[r²SCAN+rVV10] freestanding (111)-oriented film of R3-phase HfO₂ (5 cation layers thick), indexed on a 5.1 × 5.1 × 5.1 Å cell, with 2 H2O taken up on each face per 44 Å² cell, faces named by its polarization as cut (remark: not checked against measurements; the film left that phase as it relaxed, and what it became depends on the search; sensitive to the arrangement of H; the k-mesh can miss a band edge): ionization energy at the positive polar face = 6.80 eV, IE of the P⁻ face = 6.80 eV, χ (P⁺ surface) = 1.77 eV, χ (P⁻ surface) = 1.77 eV, calculated band gap (counting any surface states) = 5.0 eV
[r²SCAN ΔSCF on r²SCAN+rVV10 geometries] bare RuO2(110): O 1s core-level binding energy of interior atoms in the bulk, relative to E_F and calibrated against one experimental line = 529.36 eV
[r²SCAN+rVV10] CO₂ on an AlN(0001) slab with NH₂ on three out of four top Al atoms and NH₃ on the others, molecular adsorbate, areal density 1.00 nm⁻² (remark: the slab has an unscreened polarization field; at best metastable, as a reacted form is lower in r2SCAN+rVV10): shortest adsorbate-surface O(ads)···H(surf) contact (non-bonded) = 2.49 Å, largest change in d(C–O) from the free to the adsorbed molecule = 0.002 Å
[ωB97X-D3(BJ)] gaseous Ru(CO), name: carbonylruthenium: ruthenium–carbon distance = 1.804 Å
[LAK on r²SCAN geometries] InP (F-43m) with S on 6.25% of the P sites (1.2×10²¹ cm⁻³), periodic array of neutral dopants, at the undoped r2SCAN+rVV10 lattice, no spin-orbit coupling (remark: not checked against measurements; the band is ill-defined at some k-points): doped-to-undoped band velocity ratio at the Fermi surface, corrected for supercell band folding = 0.97, Fermi-surface spectral weight of the unfolded band = 72 %, proportion of the band's wavefunction weight on S sites at E = E_F = 6.3 %, replaced-atom character of the undoped band at the Fermi surface = 2.6 %
[LDA on r²SCAN+rVV10 geometries] ferroelectric Pca2_1 HfO₂(001) film sandwiched between N-terminated TaN(111) electrodes under short-circuit conditions, 8 cation layers thick, TaN (NaCl structure) strained to the film's in-plane lattice, single-domain state, abrupt interfaces, polarization zero at cubic fluorite (remark: the same calculation in HSE06 missed its lab check; an electrode reconstructed): electron Schottky barrier height with polarization pointing away from the interface = 1.47 eV, electron Schottky barrier height with polarization pointing toward the interface = 2.85 eV, Schottky barrier for holes Φ_Bp (P away from the contact) = 2.94 eV, Schottky barrier for holes Φ_Bp (P toward the contact) = 1.56 eV
[LAK + Landauer transport] Si-decorated (10-13)[1-210] symmetric tilt grain boundary in hcp Ru, sitting substitutionally on Ru positions, solute excess counted as 4.5 solute atoms per nm² (remark: the same calculation in r2SCAN missed its lab check on pure metals' clean boundaries; may not be converged): added area-specific resistance vs. the undoped boundary = 0.344 fΩ m², area-specific resistance = 0.662 fΩ m², mean probability of electron backscattering at the interface = 53.9 %, Landauer conductance divided by cross-sectional area = 0.8143 ×10¹⁵ S/m²
[HSE06 ΔSCF on r²SCAN geometries] monoclinic ordered Hf₀.₅Zr₀.₅O₂ (Pc, no. 7), V_O–V_Zr pair, polar orthorhombic phase, Hf and Zr in alternate (001) planes, charge -2, on the O site with 2 Zr at 2.04 to 2.16 Å and 1 Hf at 2.13 Å, atom: Zr with 6 O at 2.00 to 2.26 Å, 2.4 Å from the defect (remark: such values missed their lab check, which had only other elements): ΔE_B(Zr 3d) relative to the perfect crystal = -0.19 eV
[CCSD(T)//ωB97X-D3(BJ)] unimolecular gas-phase decomposition of W(OH)₄ to W(OH)₃ + OH (remark: not checked against measurements; a ground state's spin is unsure): bond cleavage energy at 0 K = 4.42 eV
[one-shot HSE06 on r²SCAN+rVV10 orbitals and geometries] a free-standing (101) film of 6 cation layers cut from tetragonal (P42/nmc) Hf0.5Zr0.5O2, indexed on a 3.6 × 3.6 × 5.2 Å cell, Hf and Zr in alternate planes, bare, doped with 1 Sr for Hf and 1 O vacancy per 45 Å² cell, dopants in the outermost cation layer (remark: not checked against measurements; the doped film is only metastable): solution energy E_sol referenced to NaCl-type SrO and monoclinic HfO₂ = -2.134 eV per Sr
[DFT-r2SCAN] amorphous indium gallium zinc oxide with an atomic ratio of In:Ga:Zn = 10:1:1, Zn atom (bonded to 4 O at 1.93 to 2.01 Å), pristine structure from quench run 4 (remark: such values missed their lab check; a learned potential made the glass): C_Q(⁶⁷Zn) = 25.8 MHz, quadrupole asymmetry parameter η = 0.52
[r²SCAN+rVV10] a-Si₃N₄ slab terminated by NH₂ (4.3 nm⁻²) and NH (4.3 nm⁻²), (cyclopentadienyl)tris(dimethylamido)hafnium adsorbed on a full inhibitor layer of benzenethiol (bound by PhSH + NH2* → C6H5S* + NH3; 3.4 per nm²), less one molecule per cell,, 1.16 nm² surface unit cell (remark: one patch of a glass that a learned potential made; the slab has a lower form): shortest C–H distance between the molecule and the surface (C in the molecule, H in the surface) = 2.54 Å, Hf height of the precursor above the pristine layer's top heavy atom = 2.4 Å, Bader net charge of the adsorbate = 0.01 e
[r²SCAN + T-matrix and Boltzmann transport] Si, point defect Cl_Si, defect charge +1, carrier-phonon scattering not included (remark: this method missed its lab check on dopants that give free carriers; rough, as its electronic state depends on the k-points; rough, as an atom is too loosely held to be harmonic; its structure depends on the supercell's size): defect density required to reduce the lattice thermal conductivity by 10% at 300 K = 1.9e+18 cm^-3, defect density required to reduce the lattice thermal conductivity by 50% at 300 K = 4e+19 cm^-3
[B2GP-PLYP-D3(BJ)//ωB97X-D3(BJ)] gas-phase dissociative electron attachment e⁻ + Si(O)MeF → SiOF⁻ + CH3 (remark: not checked against measurements): thermochemical threshold at 0 K = 0.85 eV
[r²SCAN+rVV10] wurtzite ZnO with Mg on 25% of the cation sites, with the dopants confined to every second basal plane, stress-free, Zn36Mg12O48 cell (remark: not checked against measurements): longitudinal acoustic velocity along c (open circuit) = 6.76 km s⁻¹
[DFT-r2SCAN] amorphous InGaZnO4 of low density (5.53 g/cm³), O atom (bonded to 2 In and 1 Ga; 2.85 Å from the defect) at an O vacancy holding one H (charge +1; as H on metal; the missing O was bonded to 2 In and 1 Ga; nearest metals In at 2.0 Å, In at 2.2 Å, Ga at 2.9 Å, Ga at 3.1 Å and Zn at 3.2 Å) (remark: not checked against measurements; a learned potential made the glass; without the cell's charged background, about 0.2 eV higher per unit of positive charge; with the core hole its sign may differ): O 1s binding energy shift without final-state effects, relative to the O average in the defect-free film = -0.32 eV, initial-state O 1s core-level binding energy shift relative to the same atom in the defect-free structure = 0.13 eV